Computed values

When YPdHgGe2 [I-4m2] is calculated with HSE06, the mean atomic volume is 20 Å³ per atom.

When Cd2Zn2SSe3 [P3m1] is calculated with Stillinger-Weber (force field), the mean atomic volume is 24 Å³ per atom.

We ran PBEsol on BaSc2As2 [I4/mmm] and found that its mean atomic volume is 26 Å³ per atom.

When ZrTa2AlC2 [P63/mmc] is calculated with PBEsol, the mean atomic volume is 14 Å³ per atom.

We ran LDA on SrPtAl3 [I4mm] and found that its mean atomic volume is 20 Å³ per atom.

We ran PBEsol on Mo2IrNi [Pmm2] and found that its mean atomic volume is 14 Å³ per atom.

We ran r2SCAN on InGa2N2As [P3m1] (pressurized to 10 GPa) and found that its mean atomic volume is 15 Å³ per atom.

When ordered Sn0.5Si0.5As [I-42d] is calculated with TPSS, the mean atomic volume is 24 Å³ per atom.

We ran PBEsol on double perovskite LiBa2ReO6 and found that its mean atomic volume is 13 Å³ per atom.

When Sr2PtAl [R3m] (-1% uniaxial strain along [11-20]) is calculated with HSE06, the mean atomic volume is 34 Å³ per atom.

We ran MS1 on CsRbTe [F-43m] and found that its mean atomic volume is 58 Å³ per atom.

When Ti3NbRu [R3m] is calculated with PET-OMat-S (machine-learned potential), the mean atomic volume is 16 Å³ per atom.

We ran PET-MAD-S 1.6 (machine-learned potential) on InGa2AlP4 [P-42m] and found that its mean atomic volume is 22 Å³ per atom.

When Nb4CoIr3 [I4/mmm] is calculated with HSE06, the mean atomic volume is 15 Å³ per atom.

When BaZn2AlSn [Fmm2] is calculated with PBEsol, the mean atomic volume is 23 Å³ per atom.

When Mg2ScPd2 [C2/m] is calculated with MS-B86bl, the mean atomic volume is 18 Å³ per atom.

When NbVAl2 [I4/mmm] is calculated with PBEsol, the mean atomic volume is 15 Å³ per atom.

We ran MACE-MPA-0 (machine-learned potential) on NiAg5 [Cmmm] and found that its mean atomic volume is 17 Å³ per atom.

We ran PBEsol on CsRb3K2As2 [P3m1] (under uniaxial strain of -1% in the [0001] direction) and found that its mean atomic volume is 40 Å³ per atom.

We ran r2SCAN on Mo2NbIr [P42/mmc] and found that its mean atomic volume is 16 Å³ per atom.

When FeSi [Pm-3m] is calculated with MS-B86bl, the mean atomic volume is 10 Å³ per atom.

When MgPbSn2Te4 [P2/m] is calculated with BEEF-vdW, the mean atomic volume is 33 Å³ per atom.

When LuSbI6 [C2] (+1% equibiaxial strain in (001)) is calculated with r2SCAN+D3(BJ), the mean atomic volume is 43 Å³ per atom.

When AsSeBr [P21/m] is calculated with r2SCAN+D3(BJ), the mean atomic volume is 27 Å³ per atom.